Simulation summary

LaNi4Bi12 [Im-3] | r2SCAN+rVV10 | mean atomic volume: 26.2 Å³ per atom
K3LiMo2O8 [#164] | r²SCAN | mean atomic volume: 15.9 Å³ per atom